Formula & Space group & System & Functional & Result & measured \\
\hline
beta1-Ni3Si & - & point defect Zn_Ni, 1 out of 24 & r2SCAN & unit-cell edge length a 3.475 Å; average bond length at the dopant site (12 nearest neighbors) 2.484 Å; relative change in volume per atom 0.921 % & - \\
Sn4Si4CGe7 & P1 & point defect In_Si (site 4 of 4), 1 out of 8 & r2SCAN & unit-cell edge length a 3.986 Å; lattice parameter b 7.047 Å; c 13.96 Å; mean dopant–nearest-neighbour distance 2.244 Å; relative change in volume per atom 1.769 % & - \\
ordered In0.6Al0.4Sb & R3m & point defect Sn_Al (site 2 of 2), 1 out of 8 & r2SCAN & unit-cell edge length a 4.558 Å; c 55.57 Å; average bond length at the dopant site (4 nearest neighbors) 2.896 Å; relative change in volume per atom 1.600 % & - \\
Al10Cu4Ru & I4/mmm & point defect Cd_Al (site 1 of 3), 1 out of 20 & r2SCAN & unit-cell edge length a 4.079 Å; c 29.16 Å; average bond length at the dopant site (4 nearest neighbors) 2.589 Å; relative change in volume per atom 1.333 % & - \\
NiV3 & Pm-3n & - & r2SCAN & unit-cell edge length a 4.641 Å & a = 4.71 Å (A15) \\
CsNiF3 & R3m & Mn substituting for Ni (site 1 of 2), 1 in 6 & r2SCAN & unit-cell edge length a 6.142 Å; c 22.46 Å; average bond length at the dopant site (6 nearest neighbors) 2.104 Å; relative change in volume per atom 1.292 % & - \\
D022 Pd3Ta & - & point defect In_Pd (site 1 of 2), 1 out of 27 & r2SCAN & unit-cell edge length a 3.915 Å; c 8.005 Å; average bond length at the dopant site (12 nearest neighbors) 2.841 Å; relative change in volume per atom 1.047 % & - \\
Zr5Si3 & P-31m & point defect Al_Si, 1 out of 18 & r2SCAN & unit-cell edge length a 8.010 Å; c 5.577 Å; average bond length at the dopant site (11 nearest neighbors) 2.953 Å; relative change in volume per atom 0.483 % & - \\